| Formula | Space group | Functional | Formation energy [eV/atom] |
|---|---|---|---|
| CsVF6 | P63mc | r2SCAN+rVV10 | -3.1 |